Crystal	Space group	System	Theory	Remark	Result
zinc-blende AlAs	F-43m	vacancy–H defect pair (v_As–H_i), charge +2, atom: As with 4 Al at 2.40 to 2.50 Å, 4.0 Å from the defect	r2SCAN ΔSCF	such values missed their lab check; one k-point can split like atoms by about 0.3 eV	core-level As 3d binding-energy shift (relative to the perfect crystal) 0.80 eV; initial-state part of the As 3d shift (relative to the perfect crystal) 0.82 eV; final-state (screening) part of the As 3d shift (relative to the perfect crystal) -0.02 eV
bare C54-TiSi2(001)	-	Cl atom (bonded to Ti of the surface; one of 3 alike) of reacted InCl3 (split into In (on Si) and 3 × Cl (on Ti)), coverage 0.64 per nm²	r2SCAN on r2SCAN+rVV10 geometries	the thin slab distorts; the surface is metastable, as it has a lower form; other products may be lower	Bader charge of Cl (ground state) -0.69 e; Bader charge of Cl (with the core hole, counting its charge) -0.05 e; adsorbate's gain of Bader electrons with the core hole (which overstates the charge transfer) 0.46; range of the initial-state Cl 2p3/2 shifts over the like atoms (highest less lowest) 0.05 eV
product complex of the gas-phase abstraction Cu(P(CH3)3)(acac) + O → Cu(P(CH2)(CH3)2)(acac) + OH	-	triplet; acac: acetylacetonate	ωB97X-D3(BJ)	-	C-H distance (bond that the reaction breaks) 4.08 Å; C-H Mayer bond order (bond that the reaction breaks) 0.00; O-H distance (bond that the reaction forms) 0.96 Å; O-H Mayer bond order (bond that the reaction forms) 0.96
gas-phase dissociative ionization e⁻ + YEt2(OH) → YEt2⁺ + OH + 2 e⁻	-	-	B2GP-PLYP-D3(BJ)//ωB97X-D3(BJ)	not checked against measurements	thermochemical threshold energy at 0 K 10.68 eV
monoclinic ZrO2	P21/c	vanadium (V, which isn't a vacancy) on Zr's site, charge -1, spin 1, about C1 symmetry, nucleus: Zr with 7 O at 2.08 to 2.27 Å, 3.42 Å from the atom with the most spin	HSE	hardly checked against measurements for such a metal; the isotropic part is numerically unsure by about 3 MHz; the isotropic part lacks core polarization	isotropic ⁹¹Zr hyperfine coupling a -2.31 MHz
PtAl2	Fm-3m	Mo migration by the vacancy mechanism, on Al's site, paired with a vacancy of Al	PBEsol on r2SCAN geometries	the same calculation in r2SCAN missed its lab check	activation energy of diffusion at a fixed vacancy concentration 1.43 eV
CaF2(111)	-	reaction Ca* + F* + HCOOH(g) → Ca(HCOO)* + HF(g) at a top Ca atom (originally bonded to 7 F), periodic surface cell, 1.52 nm² in area	ωB97M-V//r2SCAN+rVV10	not checked against measurements	reaction energy of the ligand's uptake 0.13 eV
amorphous In-Ga-Zn-O (In:Ga:Zn = 1:3:6)	-	O atom (bonded to 2 Ga and 1 Zn; 3.69 Å from the defect) at an O vacancy holding one H (charge +1; as H on metal; the missing O was bonded to 1 Ga and 3 Zn; nearest metals Ga at 1.7 Å, Zn at 2.0 Å, Zn at 2.1 Å, Zn at 2.6 Å and Zn at 3.4 Å)	r²SCAN	such values missed their lab check; a learned potential made the glass	quadrupole coupling C_Q of ¹⁷O 6.10 MHz; field-gradient asymmetry η 0.24